Calculated properties

At the DD-r2SCAN level, a complex of C replacing Si and C replacing Si in beta-Si3N4 (M_tot = 1 μ_B at q = +1, M_tot = 0 μ_B at q = 0, metastable state at q = 0) (remark: the pair isn't bound at some charges; such values missed their lab check) shows a vertical emission energy for radiative capture of an electron by the defect in charge state +1 of 3.80 eV, a vertical optical transition energy for electron ionization at q = 0 of 5.96 eV, a vertical transition energy for radiative hole capture, initial charge state 0 of 1.00 eV and a vertical photoionisation energy for hole release from charge state +1 of 3.15 eV.

At the RPBE ΔSCF on r2SCAN+rVV10 geometries level, a surface Ti atom (bonded to H and 9 Ti; 0.1 Å below the adsorbate-free surface's top heavy atom; one of 3 alike) beside reacted SiMe2(NMe2)2 (split into C4H10NSi (on Ti), 2 × H (on Ti) and C2H6N (on Ti)) on clean Ti(0001) surface (0.84 nm⁻² coverage) (remark: its lab check passed, but had no case like this; other products may be lower) shows a BE(Ti 2p3/2) relative to the Fermi edge with single-line experimental calibration of 453.66 eV and a Ti 2p3/2 chemical shift referenced to the substrate's own Ti 2p3/2 line of -0.07 eV.

According to HSE06 ΔSCF on r2SCAN+rVV10 geometries, a C atom (in C8H13HfO; bonded to 3 H and C) of the adsorbed product of the step O-H* + Hf(MeCp)2Me(OMe) → O-Hf(MeCp)Me(OMe)* + MeCpH on α-cristobalite SiO2(101) with 4.9 single silanols per nm² (coverage 0.61 per nm²) (remark: not checked against measurements; the product may have lower forms) has a core-level C 1s binding-energy shift (relative to C bonded to 3 H and C in gaseous Hf(MeCp)2Me(OMe)) of 0.39 eV.

At the LDA level, a parallel bilayer of boron phosphide in Ab Bc stacking (stacking written from the bottom layer up, anion sites capitalized) (remark: not checked against measurements) shows a spacing of the atomic planes bounding the van der Waals gap of 3.536 angstrom, a potential step (top vacuum minus bottom vacuum) of 146.2 mV, a rigid-layer shear (C) mode frequency of 34.4 cm⁻¹, a wavenumber of the rigid-layer breathing mode of 68.1 cm⁻¹ and an avg. ESP at upper-layer atoms minus avg. ESP at lower-layer atoms of 150.8 mV.

According to PBEsol on r2SCAN geometries, one impact of a neutral 15 eV Ar atom on bare TiN(100) (incident along the normal, aimed at a point 0.1 Å from the highest Ti atom, on a line that passes 0.10 Å from Ti 0.2 Å below the top and 0.10 Å from N 2.2 Å below the top, slab at 0 K, at the moment of the greatest force on the projectile) (remark: not checked against measurements; one trajectory, not a mean) has an E_pot relative to the resting slab plus the isolated projectile of 9.21 eV.

According to PBEsol, a 5-atom Nb nanocluster on the CH3-capped Si(111) surface, one CH3 per top Si atom (lowest-energy structure found, unreacted with the surface) (remark: the same calculation in r2SCAN+rVV10 missed its lab check; may include a change of the surface itself; rests on an intact structure that is metastable against reacting with the surface; a cluster changed between flat and heaped in this method; the flat form isn't level) has an energy per metal atom referenced to the bulk phase of the metal of 3.12 eV and a binding energy relative to separate adsorbed clusters of 3 and 2 atoms (positive if bound) of 5.78 eV.

According to RPBE ΔSCF on r2SCAN+rVV10 geometries, a surface Cu atom (bonded to 6 Cu, and to 2 O of the adsorbate; 1.0 Å above the adsorbate-free surface's top heavy atom) beside the adsorbed product of the step O2 → O* + O* (O2 dissociates at its O-O bond) on bare Cu(111) (coverage 1.14 per nm²) (remark: the product may have lower forms) has a BE(Cu 2p3/2) relative to the Fermi edge with single-line experimental calibration of 932.20 eV and a Cu 2p3/2 chemical shift referenced to the substrate's own Cu 2p3/2 line of -0.61 eV.

At the r2SCAN molecular dynamics level, one impact of a neutral 35 eV Ar atom on GaN(0001) with an Cl to top-Ga ratio of 3:4 (incident along the surface normal, impact point 0.1 Å from the centre of the widest gap among the topmost atoms, path 0.89 Å from Ga at 0.1 Å below the top and 0.96 Å from N at 0.7 Å below the top, substrate at 0 K, depths relative to the highest host atom, positive downward) (remark: one trajectory, not a mean) shows a PE gain (t = 512.9 fs) of 12.35 eV.

According to HSE06 ΔSCF on r2SCAN+rVV10 geometries, an N atom (bonded to H and 2 C, and to Hf of the surface) of intact adsorbed HNEtMe on amorphous HfO2 bearing 6.7 OH groups per square nanometer (0.84 nm⁻² coverage) (remark: its lab check passed, but had no case like this; one small patch, and a learned potential made the glass) has a BE(N 1s) relative to E_vac of the surface prior to adsorption (single-line experimental calibration) of 404.59 eV.

At the r2SCAN+rVV10 level, an isolated slab with 6 metal-atom layers built from bulk P42/nmc Hf0.5Zr0.5O2 in the (101) orientation (indexed on a 3.6 × 3.6 × 5.2 Å cell, Hf and Zr in alternate planes, bare, doped with 1 N for O and 1 F for O per 45 Å² cell, dopants in the outermost cation layer) (remark: not checked against measurements; the doped film is only metastable; the k-mesh can miss a band edge) shows a vacuum level on the side nearer the dopants minus the valence band edge energy of 6.85 eV, an ionization potential on the side away from the dopants of 7.10 eV, an E_vac − E_CBM at the surface near the dopants of 2.53 eV, an EA (far face) of 2.78 eV and a computed band gap Eg (counting any surface states) of 4.32 eV.

At the PBE0-D3(BJ)/SMD//B3LYP-D4 level, the aqueous cleavage of the Si-O bond of Si(OSiH3)2(CH3)-OSiH3 (a cluster model of a low-k organosilicate) by water (helped by acetic acid) (3 further explicit waters, etchant at 1 mol/L, associative path) (remark: this method missed its lab check; in ωB97M-V/SMD it lies below a neighboring minimum, so is no barrier from that side) shows a free energy of the Si–O bond-forming transition state TS1 relative to the isolated reactants at 25 °C of 80.7 kJ mol⁻¹.

At the r2SCAN+rVV10 level, (Dy + Ta)-doped rutile TiO2 (16-f.u. cell, Ti sites substituted with 1 Dy and 1 Ta) (lowest-energy configuration found, relaxed to zero stress, space group Cm, parent rutile axes with a ≤ b) (remark: this method missed its lab check; the rutile cell can't hold a distortion that may lower it; functionals disagree on how polar it is; the cell is polar, so this may be a frozen ferroelectric's response; undoped rutile TiO2 comes out much too soft) shows a soft-mode frequency (E ∥ a) of 28 cm⁻¹, a polar soft-mode frequency ωSM along b of 28 cm⁻¹, a c-axis soft-mode frequency of 63 cm⁻¹, a soft-mode fraction of the ionic dielectric constant along a of 0.42, a proportion of the ionic dielectric response along b arising from the soft phonon of 0.42 and a soft-mode fraction of the ionic dielectric tensor component ε_ion,cc of 0.12.

According to ωB97X-D3(BJ), In(CH3)3 + SnCl4 → In(CH3)2Cl + Sn(CH3)Cl3 (gas-phase ligand exchange) has a ΔS‡(298 K, 1 bar) relative to separated reactants on the singlet surface of -186.5 J/(mol K) and a ZPE contribution to ΔH‡ relative to the separated reactants on the singlet surface of 6.4 kJ mol⁻¹.

According to r2SCAN on HSE06 geometries, F on O's site next to Y on Hf's site in HfSiO4 (space group I41/amd) (charge -1, spin 1/2, about Cs symmetry, nucleus: F with 1 Si at 1.95 Å, 1 Hf at 2.34 Å and 1 Y at 2.34 Å, part of the defect, 1.95 Å from the atom with the most spin) (remark: this charge is never the stable one; in a test radical the isotropic part was over 25% off the all-electron value) has an isotropic ¹⁹F hyperfine coupling constant of -6.13 MHz and an anisotropic hf coupling A_aniso of ¹⁹F (A∥ = A_iso + 2A_aniso) of 1.39 MHz.

According to HSE06-D3(BJ) on r2SCAN+rVV10 geometries, an AbC BcA-stacked parallel CdCl2 bilayer (stacking written from the bottom layer up, anion sites capitalized) (remark: not checked against measurements; sensitive to the layer spacing, which this method didn't relax) has a relative energy with respect to AbC AbC stacking of 0.25 meV per unit cell.

At the ωB97M-V/SMD//B3LYP-D4 level, the aqueous cleavage of the Hf-O bond of HfF3-OHf(OH)3 (a cluster model of HfO2) by OH⁻ (3 further explicit waters, etchant at 1 mol/L, hydrolysis) (remark: this method missed its lab check; includes the metal's uptake of water; the metal may hold too few waters; forms with a further bridge, which can be much lower, were left out) shows a reactant-complex free energy at 25 °C, referenced to the free reactants of -192.5 kJ mol⁻¹, a ΔG‡ (Hf–O cleavage, 25 °C, vs. separated reactants) of -126.0 kJ mol⁻¹ and a ΔG of the product complex vs. separated reactants (25 °C) of -145.0 kJ mol⁻¹.